DFT results

compound, case, method, remark, impurity segregation energy with respect to the substitutional position in bulk Cu (negative = attractive) [eV]
In at the fcc Cu Σ27(115)[1-10] symmetric tilt grain boundary, "replacing the least crowded copper atom, one solute atom for every 1.00 nm²", r2SCAN meta-GGA, this method missed its lab check, -0.66